LDA gives zinc blende GaN with Ca on 12.5% of the cation sites and Si on 12.5% of the cation sites (stress-free, one quasi-random Ga36Ca6Si6N48 cell) (remark: not checked against measurements) an energy relative to the wurtzite phase of -6.5 meV per formula unit.
r2SCAN predicts that halite-structured Al<sub>0.67</sub>Sc<sub>0.33</sub>N with a cation-site Ti occupancy of 4.17% and an anion-site C occupancy of 4.17% (stress-free, one quasi-random Al30Sc16Ti2C2N46 cell) (remark: the same calculation in r2SCAN+rVV10 missed its lab check) has an energy relative to the wurtzite phase of 138.0 meV per formula unit.
LDA predicts that GaN in the NaCl (B1) structure containing 8.33% erbium on the metal sites (stress-free, one quasi-random Ga44Er4N48 cell) (remark: the same calculation in r2SCAN+rVV10 missed its lab check) has an energy relative to the wurtzite phase of 727.5 meV per formula unit.
r2SCAN+rVV10 predicts that layered hexagonal (held flat) Al0.75Sc0.25N with Lu on 8.33% of the cation sites (stress-free, one quasi-random Al32Sc12Lu4N48 cell) (remark: not checked against measurements) has an energy relative to the wurtzite phase of 107.9 meV per formula unit.
r2SCAN+rVV10 gives cubic rocksalt (B1) GaN with zinc and silicon substituting 16.7% and 16.7% of the cations, respectively (stress-free, one quasi-random Ga32Zn8Si8N48 cell) (remark: this method missed its lab check) an energy relative to the wurtzite phase of 822.9 meV per formula unit.
PBEsol predicts that AlN in the NaCl (B1) structure containing 29.2% scandium on the metal sites (stress-free, one quasi-random Al34Sc14N48 cell) (remark: the same calculation in r2SCAN+rVV10 missed its lab check) has an energy relative to the wurtzite phase of 47.9 meV per formula unit.
r2SCAN+rVV10 gives zincblende Ga<sub>0.75</sub>Sc<sub>0.25</sub>N with 12.5% Y cation substitution (stress-free, one quasi-random Ga30Sc12Y6N48 cell) (remark: not checked against measurements) an energy relative to the wurtzite phase of 78.1 meV per formula unit.
LDA gives ZB Al<sub>0.75</sub>Sc<sub>0.25</sub>N containing 4.17% calcium and 4.17% zirconium (cation basis) (stress-free, one quasi-random Al32Sc12Zr2Ca2N48 cell) (remark: not checked against measurements) an energy relative to the wurtzite phase of 122.6 meV per formula unit.